{"compound": "α-gallium mononitride", "system": "Be–Fe complex (Be_i–Fe_Ga), charge +2, spin 5/2, about Cs symmetry, nucleus: Ga with 4 N at 1.93 to 1.95 Å, 3.21 Å from the atom with the most spin, mean of 2 alike", "method": "r2SCAN on HSE06 geometries", "remark": "the isotropic part lacks core polarization; in a test radical the isotropic part was over 25% off the all-electron value", "isotropic hyperfine parameter a(⁶⁹Ga) [MHz]": 7.62, "⁶⁹Ga anisotropic hyperfine parameter b (A∥ = a + 2b) [MHz]": 1.20}